{"formula": "EuFe4Cm3O12", "sg": "Pm, no. 6", "xc": "r2SCAN+U shifted to the HSE06 gap", "n(589 nm) at 4° from the b axis": 2.43, "refractive index (589 nm, 28° from c)": 2.46, "refractive index at 589 nm in a direction 28° from the a axis": 2.49}
{"formula": "Rb2AgCoO4", "sg": "Amm2, no. 38", "xc": "r2SCAN+U shifted to the HSE06 gap", "refractive index n along [100] at λ = 589 nm": 2.35, "refractive index along the b axis at 589 nm": 1.59, "index of refraction for c-polarized light (589 nm)": 2.04}
{"formula": "ordered CuBr1.5Cl0.5", "sg": "C2/m, no. 12", "xc": "r2SCAN+rVV10 shifted to the HSE06 gap", "refractive index (589 nm, 61° from c)": 1.99, "refractive index along the b axis at 589 nm": 2.71, "refractive index at 589 nm in a direction 20° from the a axis": 3.38}
{"formula": "Ca2RhVO6", "sg": "P21/c, no. 14", "xc": "r2SCAN shifted to the HSE06 gap", "refractive index at 589 nm in a direction 47° from the a axis": 3.74, "refractive index (589 nm, 12° from c)": 3.76, "refractive index along the b axis at 589 nm": 3.98}
{"formula": "Ba2(CN2)ICl", "sg": "Cm", "xc": "r2SCAN+rVV10 shifted to the HSE06 gap", "refractive index (589 nm, 21° from c)": 1.77, "refractive index along the b axis at 589 nm": 1.77, "refractive index at 589 nm in a direction 15° from the a axis": 1.99}
{"formula": "MgSb2Se4", "sg": "C2/m", "xc": "r2SCAN+rVV10 shifted to the HSE06 gap", "refractive index at 589 nm in a direction 39° from the a axis": 4.25, "refractive index along the b axis at 589 nm": 5.05, "refractive index (589 nm, 12° from c)": 5.13}
{"formula": "Cu2CdF8", "sg": "I422", "xc": "r2SCAN shifted to the HSE06 gap", "index of refraction at 589 nm for light polarized perpendicular to the c-axis": 1.71, "index of refraction for c-polarized light (589 nm)": 1.87}
{"formula": "Li2YbGeO2S2", "sg": "C2, no. 5", "xc": "r2SCAN shifted to the HSE06 gap", "refractive index at 589 nm in a direction 9° from the a axis": 2.23, "index of refraction at 589 nm almost perpendicular to the ab-plane": 2.29, "refractive index along the b axis at 589 nm": 2.31}
{"formula": "AgCuCr2O4", "sg": "P-6m2", "xc": "r2SCAN+U shifted to the HSE06 gap", "index of refraction at 589 nm for light polarized perpendicular to the c-axis": 2.63, "index of refraction for c-polarized light (589 nm)": 2.46}
{"formula": "Rb3Nd2SmTe6", "sg": "C2/m", "xc": "r2SCAN+rVV10 shifted to the HSE06 gap", "refractive index at 589 nm normal to the ab plane": 2.60, "refractive index along the b axis at 589 nm": 2.92, "refractive index n along [100] at λ = 589 nm": 2.92}
{"formula": "Ca2HfS4", "sg": "Pbam, no. 55", "xc": "r2SCAN shifted to the HSE06 gap", "refractive index n along [100] at λ = 589 nm": 2.52, "refractive index along the b axis at 589 nm": 2.52, "index of refraction for c-polarized light (589 nm)": 2.65}
{"formula": "K2BaSn2S4", "sg": "C2/m, no. 12", "xc": "r2SCAN+rVV10 shifted to the HSE06 gap", "refractive index at 589 nm in a direction 29° from the a axis": 2.28, "refractive index (589 nm, 57° from c)": 2.49, "refractive index along the b axis at 589 nm": 4.78}
{"formula": "ordered Mg0.2Cd0.8O", "sg": "I4/m, no. 87", "xc": "r2SCAN shifted to the HSE06 gap", "index of refraction at 589 nm for light polarized perpendicular to the c-axis": 2.27, "index of refraction for c-polarized light (589 nm)": 2.29}
{"formula": "C14H4N4F6", "sg": "P-1, no. 2", "xc": "r2SCAN+rVV10 shifted to the HSE06 gap", "refractive index at 589 nm in a direction 46° from the a axis": 1.48, "n(589 nm) at 39° from the b axis": 1.98, "refractive index (589 nm, 31° from c)": 2.24}
{"formula": "KLiTlF5", "sg": "C2/c", "xc": "r2SCAN shifted to the HSE06 gap", "refractive index (589 nm, 7° from c)": 1.46, "refractive index along the b axis at 589 nm": 1.48, "n (λ = 589 nm, E nearly ⊥ bc)": 1.48}
{"formula": "Rb3Tl3PtO8", "sg": "R-3m, no. 166", "xc": "r2SCAN shifted to the HSE06 gap", "index of refraction at 589 nm for light polarized perpendicular to the c-axis": 2.44, "index of refraction for c-polarized light (589 nm)": 2.06}
{"formula": "Na2Ca3Ta2O9", "sg": "R32, no. 155", "xc": "r2SCAN shifted to the HSE06 gap", "index of refraction at 589 nm for light polarized perpendicular to the c-axis": 1.85, "index of refraction for c-polarized light (589 nm)": 1.90}
{"formula": "Ba3PdBi2", "sg": "Pnma, no. 62", "xc": "r2SCAN shifted to the HSE06 gap+SOC", "refractive index n along [100] at λ = 589 nm": 3.46, "refractive index along the b axis at 589 nm": 3.69, "index of refraction for c-polarized light (589 nm)": 3.53}
{"formula": "CeNbO4", "sg": "I41/a", "xc": "r2SCAN+U shifted to the HSE06 gap", "index of refraction at 589 nm for light polarized perpendicular to the c-axis": 2.10, "index of refraction for c-polarized light (589 nm)": 2.05}
{"formula": "Pb2O3 (lead sesquioxide)", "sg": "Cmcm, no. 63", "xc": "r2SCAN+rVV10 shifted to the HSE06 gap", "refractive index n along [100] at λ = 589 nm": 2.79, "refractive index along the b axis at 589 nm": 2.88, "index of refraction for c-polarized light (589 nm)": 2.75}
{"formula": "C5H5N5", "sg": "P21/c", "xc": "r2SCAN+rVV10 shifted to the HSE06 gap", "refractive index at 589 nm normal to the ab plane": 1.59, "refractive index n along [100] at λ = 589 nm": 1.88, "refractive index along the b axis at 589 nm": 1.90}
{"formula": "Zn2AuGaTe4", "sg": "I-42m, no. 121", "xc": "r2SCAN+rVV10 shifted to the HSE06 gap", "index of refraction at 589 nm for light polarized perpendicular to the c-axis": 3.67, "index of refraction for c-polarized light (589 nm)": 3.58}
{"formula": "KGeVTe3", "sg": "P21/m, no. 11", "xc": "r2SCAN+rVV10 shifted to the HSE06 gap", "refractive index along the b axis at 589 nm": 3.11, "n (λ = 589 nm, E nearly ⊥ bc)": 3.34, "refractive index (589 nm, 8° from c)": 3.80}
{"formula": "ZrSnCl6", "sg": "P-31c, no. 163", "xc": "r2SCAN+rVV10 shifted to the HSE06 gap", "index of refraction at 589 nm for light polarized perpendicular to the c-axis": 2.20, "index of refraction for c-polarized light (589 nm)": 1.97}
{"formula": "ordered Sn0.25Ge0.25Si0.5", "sg": "I-42d, no. 122", "xc": "r2SCAN shifted to the HSE06 gap", "index of refraction at 589 nm for light polarized perpendicular to the c-axis": 4.63, "index of refraction for c-polarized light (589 nm)": 4.62}
{"formula": "Pb3TcO6", "sg": "Cmc21", "xc": "r2SCAN+rVV10 shifted to the HSE06 gap", "refractive index n along [100] at λ = 589 nm": 2.62, "refractive index along the b axis at 589 nm": 2.70, "index of refraction for c-polarized light (589 nm)": 2.42}
{"formula": "BaSmCuSe2S", "sg": "Cmcm, no. 63", "xc": "r2SCAN+rVV10 shifted to the HSE06 gap", "refractive index n along [100] at λ = 589 nm": 2.79, "refractive index along the b axis at 589 nm": 2.70, "index of refraction for c-polarized light (589 nm)": 2.75}
{"formula": "CsTcF5", "sg": "Pmc21, no. 26", "xc": "r2SCAN shifted to the HSE06 gap", "refractive index n along [100] at λ = 589 nm": 1.57, "refractive index along the b axis at 589 nm": 1.57, "index of refraction for c-polarized light (589 nm)": 1.58}
{"formula": "CN3SO2F3", "sg": "P21/c, no. 14", "xc": "r2SCAN+rVV10 shifted to the HSE06 gap", "refractive index at 589 nm in a direction 23° from the a axis": 1.49, "refractive index along the b axis at 589 nm": 1.55, "refractive index (589 nm, 40° from c)": 1.82}
{"formula": "Os3Al2Si3", "sg": "P-1, no. 2", "xc": "r2SCAN shifted to the HSE06 gap", "refractive index (589 nm, 39° from c)": 4.45, "n(589 nm) at 29° from the b axis": 4.44, "refractive index at 589 nm in a direction 25° from the a axis": 4.84}
{"formula": "Tl2VBr5Cl", "sg": "I4mm, no. 107", "xc": "r2SCAN+U+rVV10 shifted to the HSE06 gap", "index of refraction at 589 nm for light polarized perpendicular to the c-axis": 2.82, "index of refraction for c-polarized light (589 nm)": 3.00}
{"formula": "Rb2MgMnH6", "sg": "P-3m1", "xc": "r2SCAN shifted to the HSE06 gap", "index of refraction at 589 nm for light polarized perpendicular to the c-axis": 1.72, "index of refraction for c-polarized light (589 nm)": 1.83}